Simulation summary

Task: estimate the DFT (PBEsol) result for a two-dimensional structure of Ge4NH4Cl.
Answer: calculated min. direct gap 1.365 eV

Task: estimate the r2SCAN meta-GGA result for orthorhombic Hf2ScKO6 (space group Pmm2) (lattice fixed to that of KScTi2O6) (remark: doubtful).
Answer: hole effective mass mh* harmonically averaged over directions 2.164 mₑ